- amorphous HfO2 with 6.7 OH per nm², reaction O-H* + Hf(NO3)4 → O-Hf(NO3)3* + HNO3 at a full inhibitor layer of bis(dimethylamino)dimethylsilane (bound by SiMe2(NMe2)2 + H* → SiC4H12N* + C2H7N; 1.7 per nm²), 1.19 nm² cell, gas at 10 Pa: transition-state theory on rev-vdW-DF2//r2SCAN+rVV10 (remark: not checked against measurements; an unconfirmed saddle; one patch of a glass that a learned potential made; with estimated vibrations) log10 of the surface reaction rate constant relative to the adsorbed state, k in s⁻¹, T = 250 °C 11.0, log10 of the reverse rate constant in s⁻¹ at 250 °C 10.2, log10 of the reactive sticking probability at 250 °C -3.3